Simulation summary

Σ3 (111)[1-10] symmetric tilt CSL boundary in CsCl-type IrAl with Ir substituted by Sn, one segregated atom for every 0.62 nm² of boundary by PBEsol (remark: not checked against measurements) → min E_seg vs. substitutional solute in bulk IrAl (E_seg < 0: segregation favored) -2.90 eV